DFT results

Q: What does DFT (r2SCAN) give for chalcopyrite-type ZnSnSb2 (-0.75% (110) biaxial strain)?
A: The volume is 31.2 A^3/atom.

Task: estimate the DFT (r2SCAN) result for MoPd3 (R-3m) (+4.5% shear strain between [1-100] and [11-20]).
Answer: average nearest-neighbour interatomic distance 2.711 Å, shortest Pd nearest-neighbour distance 2.711 Å and largest Pd–ligand distance in the first coordination shell 2.841 Å